DFT results

DFT-r2SCAN run on monoclinic Y4GaBi (space group C2/c) finished: n(Bi 6s) per atom summed over filled states = 1.6, normalized first moment of the occupied Bi 6s projected density of states about E_F = -11.36 eV, n(Bi 6p) per atom summed over filled states = 3.8, normalized first moment of the occupied Bi 6p projected density of states about E_F = -3.01 eV
DFT-r2SCAN run on orthorhombic IrIn4S (space group Imma) finished: n(Ir 5d) per atom summed over filled states = 8.2, normalized first moment of the occupied Ir 5d projected density of states about E_F = -2.51 eV, n(In 5s) per atom summed over filled states = 1.2, normalized first moment of the occupied In 5s projected density of states about E_F = -5.41 eV, n(In 5p) per atom summed over filled states = 1.7, normalized first moment of the occupied In 5p projected density of states about E_F = -3.83 eV
DFT-r2SCAN run on orthorhombic CaLaZn3 (space group Cmcm) finished: n(La 5d) per atom summed over filled states = 2.8, normalized first moment of the occupied La 5d projected density of states about E_F = -1.76 eV, n(La 4f) per atom summed over filled states = 0.2, normalized first moment of the occupied La 4f projected density of states about E_F = -1.10 eV, n(Zn 3d) per atom summed over filled states = 10, normalized first moment of the occupied Zn 3d projected density of states about E_F = -7.24 eV
DFT-r2SCAN run on orthorhombic Sc6RhIr5 (space group Cmmm) finished: n(Sc 3d) per atom summed over filled states = 1.8, normalized first moment of the occupied Sc 3d projected density of states about E_F = -3.07 eV, n(Rh 4d) per atom summed over filled states = 8.4, normalized first moment of the occupied Rh 4d projected density of states about E_F = -2.97 eV, n(Ir 5d) per atom summed over filled states = 8.1, normalized first moment of the occupied Ir 5d projected density of states about E_F = -3.22 eV
DFT-r2SCAN run on monoclinic La3Y2Ir2 (space group C2/m) finished: n(Ir 5d) per atom summed over filled states = 8.0, normalized first moment of the occupied Ir 5d projected density of states about E_F = -2.72 eV
DFT-r2SCAN run on Y4Ni2SnGe4 (space group C2/m) finished: n(Sn 5p) per atom summed over filled states = 2.7, normalized first moment of the occupied Sn 5p projected density of states about E_F = -3.01 eV, n(Ge 4s) per atom summed over filled states = 1.4, normalized first moment of the occupied Ge 4s projected density of states about E_F = -9.07 eV, n(Ge 4p) per atom summed over filled states = 3.1, normalized first moment of the occupied Ge 4p projected density of states about E_F = -3.09 eV
DFT-r2SCAN run on rhombohedral LaScMg2Ag4 (space group R-3m) finished: n(Ag 4d) per atom summed over filled states = 9.8, normalized first moment of the occupied Ag 4d projected density of states about E_F = -5.21 eV
DFT-r2SCAN run on orthorhombic Y5Co2In4 (space group Pbam) finished: n(Y 4d) per atom summed over filled states = 2.1, normalized first moment of the occupied Y 4d projected density of states about E_F = -1.85 eV, n(Co 3d) per atom summed over filled states = 7.8, normalized first moment of the occupied Co 3d projected density of states about E_F = -1.86 eV, n(In 5s) per atom summed over filled states = 1.1, normalized first moment of the occupied In 5s projected density of states about E_F = -5.79 eV
r2SCAN+rVV10 run on CsUO3Br (space group P21/m) finished: n(Cs 5p) per atom summed over filled states = 6.0, mean energy of the filled cesium 5p states measured from the valence band edge = -6.46 eV, n(U 6d) per atom summed over filled states = 1.7, mean energy of the filled uranium 6d states measured from the valence band edge = -3.32 eV, n(U 5f) per atom summed over filled states = 2.6, mean energy of the filled uranium 5f states measured from the valence band edge = -1.94 eV
r2SCAN+rVV10 run on monoclinic C10H6Cu3N16O4 (space group P21/c) finished: n(Cu 3d) per atom summed over filled states = 9.3, mean energy of the filled copper 3d states measured from the valence band edge = -2.47 eV, n(C 2p) per atom summed over filled states = 2.2, mean energy of the filled carbon 2p states measured from the valence band edge = -6.26 eV, n(O 2p) per atom summed over filled states = 4.7, mean energy of the filled oxygen 2p states measured from the valence band edge = -4.42 eV
r2SCAN+rVV10 run on C18H12Lu2O14 (space group P-1) finished: n(C 2p) per atom summed over filled states = 2.5, mean energy of the filled carbon 2p states measured from the valence band edge = -4.62 eV, n(O 2p) per atom summed over filled states = 4.7, mean energy of the filled oxygen 2p states measured from the valence band edge = -3.34 eV
DFT-r2SCAN run on orthorhombic Y3GaN (space group Cmcm) finished: n(Y 4d) per atom summed over filled states = 1.8, normalized first moment of the occupied Y 4d projected density of states about E_F = -2.00 eV, n(Ga 4s) per atom summed over filled states = 1.2, normalized first moment of the occupied Ga 4s projected density of states about E_F = -6.13 eV, n(Ga 4p) per atom summed over filled states = 2.5, normalized first moment of the occupied Ga 4p projected density of states about E_F = -1.45 eV
r2SCAN+U run on triclinic Fe9(PO4)8 (space group P-1) finished: n(Fe 3d) per atom summed over filled states = 5.8, mean energy of the filled iron 3d states measured from the valence band edge = -5.96 eV, n(P 3p) per atom summed over filled states = 1.0, mean energy of the filled phosphorus 3p states measured from the valence band edge = -6.64 eV, n(O 2p) per atom summed over filled states = 5.1, mean energy of the filled oxygen 2p states measured from the valence band edge = -4.50 eV
DFT-r2SCAN run on triclinic CaSn2O5 (space group P-1) finished: n(Sn 5s) per atom summed over filled states = 0.7, mean energy of the filled tin 5s states measured from the valence band edge = -6.09 eV, n(Sn 5p) per atom summed over filled states = 0.9, mean energy of the filled tin 5p states measured from the valence band edge = -3.32 eV, n(O 2p) per atom summed over filled states = 5.1, mean energy of the filled oxygen 2p states measured from the valence band edge = -1.77 eV
DFT-r2SCAN run on PdGaGe (space group F-43m) finished: n(Ge 4s) per atom summed over filled states = 1.4, normalized first moment of the occupied Ge 4s projected density of states about E_F = -8.52 eV, n(Ge 4p) per atom summed over filled states = 2.6, normalized first moment of the occupied Ge 4p projected density of states about E_F = -3.64 eV
DFT-r2SCAN run on monoclinic Zr2RuIn (space group P2/m) finished: n(Zr 4d) per atom summed over filled states = 3.0, normalized first moment of the occupied Zr 4d projected density of states about E_F = -2.32 eV, n(Ru 4d) per atom summed over filled states = 7.3, normalized first moment of the occupied Ru 4d projected density of states about E_F = -2.83 eV, n(In 5s) per atom summed over filled states = 1.1, normalized first moment of the occupied In 5s projected density of states about E_F = -6.07 eV